{"compound": "monoclinic HfO2(-111) hydroxylated to 2.3 bridged and 2.3 terminal OH groups/nm²", "system": "C atom (bonded to 3 H and C) of intact adsorbed EtSH, 0.76 nm⁻² coverage", "method": "HSE06 ΔSCF on r²SCAN+rVV10 geometries", "remark": "not checked against measurements", "C 1s BE shift referenced to C with 3 H and one C as bonded neighbours in ethanethiol vapour [eV]": -0.70}
{"compound": "amorphous Al2O3 with 7.2 OH per nm²", "system": "C atom (bonded to 2 N, and to Al of the surface) of intact adsorbed 1,3-dimethylimidazol-2-ylidene, coverage 0.90 per nm²", "method": "r²SCAN ΔSCF on r²SCAN+rVV10 geometries", "remark": "not checked against measurements; one small patch, and a learned potential made the glass; the surface is metastable, as it has a lower form", "core-level C 1s binding-energy shift (relative to C bonded to 2 N in gaseous IMe) [eV]": 1.27, "initial-state part of the C 1s shift (relative to C bonded to 2 N in gaseous IMe) [eV]": 2.17, "final-state (screening) part of the C 1s shift (relative to C bonded to 2 N in gaseous IMe) [eV]": -0.90}
{"compound": "clean surface of InGaZnO4 in the amorphous phase", "system": "C atom (in C6H15O3Si; bonded to 3 H and C; one of 3 alike) of reacted Si(OEt)4 (split into C6H15O3Si (on O and Zn) and C2H5O (on Zn)), 0.86 nm⁻² coverage", "method": "PBEsol ΔSCF on r²SCAN+rVV10 geometries", "remark": "not checked against measurements; one small patch, and a learned potential made the glass; other products may be lower", "core-level C 1s binding-energy shift (relative to C bonded to 3 H and C in gaseous Si(OEt)4) [eV]": -0.07}
{"compound": "bare Ir(111)", "system": "C atom (in C2H6B; bonded to 3 H and B) of reacted BMe3 (split into C2H6B (on Ir) and CH3 (on Ir)), coverage 0.98 per nm²", "method": "RPBE ΔSCF on r²SCAN+rVV10 geometries", "remark": "not checked against measurements; other products may be lower", "core-level C 1s binding-energy shift (relative to C bonded to 3 H and B in gaseous BMe3, after adding the adsorbate-free surface's work function) [eV]": -1.53}
{"compound": "clean Mo(110)", "system": "C atom (bonded to 3 H and N; one of 2 alike) of intact adsorbed 1,3-dimethylimidazol-2-ylidene, 0.89 nm⁻² coverage", "method": "RPBE ΔSCF on r²SCAN+rVV10 geometries", "remark": "not checked against measurements", "core-level C 1s binding-energy shift (relative to C bonded to 3 H and N in gaseous IMe, after adding the adsorbate-free surface's work function) [eV]": -1.16}
{"compound": "SiO2(101) (α-cristobalite, single SiOH: 4.9 nm⁻²)", "system": "C atom (in C12H31MoN4; bonded to N and 3 C; C-N 1.44 Å, C-C 1.54 Å) of the adsorbed product of the step O-H* + Mo(NtBu)2(NMe2)2 → O-Mo(NtBu)(NHtBu)(NMe2)2*, 0.61 nm⁻² coverage", "method": "PBEsol ΔSCF on r²SCAN+rVV10 geometries", "remark": "not checked against measurements; the product may have lower forms", "core-level C 1s binding-energy shift (relative to C bonded to N and 3 C in gaseous Mo(NtBu)2(NMe2)2) [eV]": 0.95}
{"compound": "clean Ru(0001)", "system": "C atom (in C2H6N; bonded to 3 H and N; one of 2 alike) of reacted Ta(NMe2)5 (split into C8H24N4Ta (on Ru) and C2H6N (on Ru)), 0.99 nm⁻² coverage", "method": "r²SCAN ΔSCF on r²SCAN+rVV10 geometries", "remark": "not checked against measurements; other products may be lower", "ΔBE(C 1s) vs. C bonded to 3 H and N in Ta(NMe2)5(g), after adding the work function Φ of the adsorbate-free surface [eV]": -0.19, "initial-state part of the C 1s shift (relative to C bonded to 3 H and N in gaseous Ta(NMe2)5, after adding the adsorbate-free surface's work function) [eV]": 2.24, "final-state (screening) part of the C 1s shift (relative to C bonded to 3 H and N in gaseous Ta(NMe2)5, after adding the adsorbate-free surface's work function) [eV]": -2.43}
{"compound": "(OH + H)/Si(100)-(2×1) (one pair per dimer, all OH on one side of the row)", "system": "C atom (in a molecule with no bond to the surface; bonded to 3 H and C; one of 2 alike) of intact adsorbed iPrOH, 0.85 nm⁻² coverage", "method": "PBEsol ΔSCF on r²SCAN+rVV10 geometries", "remark": "not checked against measurements", "core-level C 1s binding-energy shift (relative to C bonded to 3 H and C in gaseous iPrOH) [eV]": -1.40}
{"compound": "bare TiN(100)", "system": "C atom (bonded to 3 H and Si; one of 3 alike) of intact adsorbed SiHMe3, coverage 0.86 per nm²", "method": "r²SCAN ΔSCF on r²SCAN+rVV10 geometries", "remark": "not checked against measurements; the hole is probably overscreened in this small cell", "core-level C 1s binding-energy shift (relative to C bonded to 3 H and Si in gaseous SiHMe3, after adding the adsorbate-free surface's work function) [eV]": -1.49, "final-state (screening) part of the C 1s shift (relative to C bonded to 3 H and Si in gaseous SiHMe3, after adding the adsorbate-free surface's work function) [eV]": -2.09}
{"compound": "hydroxylated (-111) face of monoclinic-phase ZrO2 bearing 4.5 bridging OH groups per square nanometer", "system": "C atom (in C2H5S; bonded to 2 H, C and S) of the adsorbed product of the step OH* + EtSH → SEt* + H2O, 0.75 nm⁻² coverage", "method": "PBEsol ΔSCF on r²SCAN+rVV10 geometries", "remark": "not checked against measurements; the product may have lower forms", "core-level C 1s binding-energy shift (relative to C bonded to 2 H, C and S in gaseous EtSH) [eV]": -2.21}
{"compound": "4H-silicon carbide", "system": "P substitutional on Si complexed with a B substitutional on C, 4H polytype, charge 0, on the C site with 4 Si at 1.89 Å and the Si site with 4 C at 1.88 to 1.89 Å, atom: C with 1 P at 1.84 Å and 3 Si at 1.91 to 1.92 Å, 1.8 Å from the defect", "method": "PBEsol ΔSCF on r²SCAN geometries", "remark": "such values missed their lab check", "C 1s core-level shift relative to the same site in the perfect crystal [eV]": 0.56, "C 1s core-level shift with respect to the site-averaged pristine bulk value [eV]": 0.54}
{"compound": "bare RuAl(110)", "system": "C atom (bonded to H and 2 O, and to Ru of the surface) of intact adsorbed HCOOH, coverage 1.00 per nm²", "method": "r²SCAN ΔSCF on r²SCAN+rVV10 geometries", "remark": "not checked against measurements; at best metastable, as a reacted form is lower", "C 1s core-level shift relative to C bonded to H and 2 O in gas-phase HCOOH, with the work function of the adsorbate-free surface added [eV]": -4.39, "initial-state part of the C 1s shift (relative to C bonded to H and 2 O in gaseous HCOOH, after adding the adsorbate-free surface's work function) [eV]": 0.11, "final-state (screening) part of the C 1s shift (relative to C bonded to H and 2 O in gaseous HCOOH, after adding the adsorbate-free surface's work function) [eV]": -4.50}
{"compound": "clean Cu(111)", "system": "C atom (in C4FeO4; bonded to O and Fe, and to Cu of the surface; one of 2 alike) of reacted Fe(CO)5 (split into C4FeO4 (on Cu) and CO (on Cu)), 1.14 nm⁻² coverage", "method": "r²SCAN ΔSCF on r²SCAN+rVV10 geometries", "remark": "not checked against measurements; other products may be lower", "core-level C 1s binding-energy shift (relative to C bonded to O and Fe in gaseous Fe(CO)5, the mean over its unlike such atoms, after adding the adsorbate-free surface's work function) [eV]": -3.30, "initial-state part of the C 1s shift (relative to C bonded to O and Fe in gaseous Fe(CO)5, the mean over its unlike such atoms, after adding the adsorbate-free surface's work function) [eV]": -0.27, "final-state (screening) part of the C 1s shift (relative to C bonded to O and Fe in gaseous Fe(CO)5, the mean over its unlike such atoms, after adding the adsorbate-free surface's work function) [eV]": -3.03}
{"compound": "clean C54 TiSi2(001) surface", "system": "C atom (in C2H6In; bonded to 3 H and In) of reacted InMe3 (split into C2H6In (on Si and Ti) and CH3 (on Si)), 0.64 nm⁻² coverage", "method": "r²SCAN ΔSCF on r²SCAN+rVV10 geometries", "remark": "not checked against measurements; the thin slab distorts; the surface is metastable, as it has a lower form; other products may be lower", "C 1s CLS (ref.: C bonded to 3 H and In in InMe3 gas, WF of adsorbate-free surface added) [eV]": -1.47, "initial-state part of the C 1s shift (relative to C bonded to 3 H and In in gaseous InMe3, after adding the adsorbate-free surface's work function) [eV]": 0.53, "final-state (screening) part of the C 1s shift (relative to C bonded to 3 H and In in gaseous InMe3, after adding the adsorbate-free surface's work function) [eV]": -2.00}
{"compound": "bare, unpassivated (110) NiAl", "system": "C atom (in C6H18N3Si; bonded to 3 H and N; one of 6 alike) of reacted SiH(NMe2)3 (split into C6H18N3Si (on Al and Ni) and H (on Ni)), 1.08 nm⁻² coverage", "method": "r²SCAN ΔSCF on r²SCAN+rVV10 geometries", "remark": "not checked against measurements; other products may be lower; the hole is probably overscreened in this small cell", "ΔE_B(C 1s) relative to gas-phase 3DMAS (C bound to 3 H and N), with Φ of the adsorbate-free surface added to the adsorbate's E_B [eV]": -0.42, "final-state (screening) part of the C 1s shift (relative to C bonded to 3 H and N in gaseous SiH(NMe2)3, after adding the adsorbate-free surface's work function) [eV]": -2.09}
{"compound": "clean NiSi(010) surface (indexed in Pnma with b as the shortest axis)", "system": "C atom (bonded to 3 H and Si; one of 3 alike) of intact adsorbed SiMe3(OMe), 0.89 nm⁻² coverage", "method": "PBEsol ΔSCF on r²SCAN+rVV10 geometries", "remark": "not checked against measurements; the thin slab distorts; the surface is metastable, as it has a lower form", "core-level C 1s binding-energy shift (relative to C bonded to 3 H and Si in gaseous SiMe3(OMe), after adding the adsorbate-free surface's work function) [eV]": -0.55}
{"compound": "clean W(110)", "system": "C atom (in CH3Al; bonded to 3 H and Al) of reacted AlMe3 (split into CH3Al (on W) and 2 × CH3 (on W)), 0.88 nm⁻² coverage", "method": "PBEsol ΔSCF on r²SCAN+rVV10 geometries", "remark": "not checked against measurements; other products may be lower", "C 1s core-level shift with respect to C bound to 3 H and Al in gaseous TMA, after addition of the adsorbate-free surface work function [eV]": -1.06}
{"compound": "bare Si0.5Ge0.5(100), with buckled dimers (p(2×2))", "system": "C atom (bonded to H, N and C; one of 2 alike) of intact adsorbed pyridine, coverage 0.82 per nm²", "method": "r²SCAN ΔSCF on r²SCAN+rVV10 geometries", "remark": "not checked against measurements; one random arrangement of the alloy; less sure, as electrons probably drifted into a level that the hole pulls down", "core-level C 1s binding-energy shift (relative to C bonded to H, N and C in gaseous pyridine) [eV]": -0.48, "final-state (screening) part of the C 1s shift (relative to C bonded to H, N and C in gaseous pyridine) [eV]": -2.67}